First-principles data

* triclinic TaNb5AsP5 (space group #1), point defect P_i^{0}, 48-atom host supercell: WC calculated E_gap (HOMO-LUMO) 0.000 eV
* tetragonal Co2HfSi2 (space group #139): r2SCAN+rVV10 D(E) averaged from about 0.4 eV below to about 0.4 eV above E_F 0.465 states/eV per atom
* chalcopyrite AgInS2, point defect Ta_In, site fraction 1/8: GGA-PBEsol (remark: doubtful: the moment doesn't fit the electron count, so bands are partly filled on this k-mesh) total spin moment m_s of the cell 1.179 μ_B, maximum local spin moment 0.495 μ_B
* trigonal Ba3MgZn5Sb6 (space group #157): PET-OMat-S (machine-learned potential) polycrystalline shear modulus in the Voigt-Reuss-Hill approximation 16.91 GPa, aggregate Young's modulus Y (VRH) 44.31 GPa, Γ-point frequency of the computational cell's topmost phonon branch 229.1 cm^-1, mixing enthalpy with respect to P-3m1 BaZn2Sb2 and P-3m1 BaMg2Sb2 2.615 meV atom⁻¹, Poisson's ratio (Voigt–Reuss–Hill average) 0.310, longitudinal sound velocity v_l (polycrystalline) 3.364 km s⁻¹
* Mn4Fe2PtNi3 (space group P4mm): GGA-PBEsol net spin moment 1.38 μB per atom
* monoclinic Sn8Ge4PbSi3 (space group #6): GGA-PBEsol E_form 0.13 eV per atom
* monoclinic NaLiZnO2 (space group #12), (100) facet, 5.3 Å thick: GGA-PBEsol calculated minimum direct band gap 1.961 eV
* tetragonal MgWRh6 (space group #123), point defect Al_Mg, site fraction 1/4: GGA-PBEsol substitution energy -1.20 eV
* orthorhombic Bi2TiO5 (space group #36), point defect P_O (1-fold site), site fraction 1/20: LDA calculated E_gap (HOMO-LUMO) 0.246 eV
* hexagonal Ni3InBi (space group #187), (11-20) facet, 8.5 Å thick: LDA electron work function 4.60 eV
* Hf3TaSe8 (space group P-3m1), neutral Ta-on-Hf antisite (site 2 of 2), 36-atom cell, from the pure elements: rVV10 formation energy E_f 1.90 eV
* PbSnS2 (space group P21/c), sheet, 1 layer: LDA (remark: doubtful: it includes the strain energy of another functional's geometry) E_form -0.42 eV per atom
* monoclinic La6CO5 (space group #12): MACE-MPA-0 (machine-learned potential) volume per atom 17.3 Å³ per atom
* Cd3Hg2Se2Te3 (space group Cm): r²SCAN volume per atom 32.8 Å³ per atom
* Nb2W8Mo (space group C2/m): PET-MAD-S 1.6 (machine-learned potential) compression modulus 205 GPa
* Ta8Rh (space group I4/mmm): GGA-PBEsol compression modulus 220 GPa
* tetragonal PdAl5 (space group #140), point defect Vac_Al^{0} (10-fold site), supercell of 48 atoms, under aluminum-rich conditions: SevenNet-0 (machine-learned potential) formation energy E_f 0.35 eV
* BaCa2Au2 (space group I4/mmm), (100) surface, 7.2 Å film: r²SCAN D(E) averaged from about 0.2 eV below to about 0.2 eV above E_F 0.666 states/eV per atom
* TlGaSe2 (space group I4/mcm), (100) surface, 8.0 Å film: HSE VBM depth below vacuum 6.37 eV
* tetragonal PdIn4 (space group #125), (101) facet, 8.5 Å thick: GGA-PBEsol electron work function 4.21 eV
* monoclinic BaSr3N2FBr (space group #10): r²SCAN mixing enthalpy with respect to R-3m Ba4N2FBr and R-3m Sr4N2FBr 11.51 meV atom⁻¹
* monoclinic Pb4SSe3 (space group #11), point defect Vac_Se^{0} (site 3 of 3), 32-atom host supercell: r2SCAN0 calculated maximum gap around the Fermi energy 1.219 eV, calculated E_gap (HOMO-LUMO) 1.219 eV
* tetragonal BeCu2I4 (space group #121), (101) facet, 21.0 Å thick: r2SCAN+D4 VBM depth below vacuum 5.36 eV
* stibnite Sb2S3 (space group #62), vanadium substitutional on Sb (3-fold site), site fraction 1/16: rVV10 total spin moment m_s of the cell 2 μ_B, maximum local spin moment 1.755 μ_B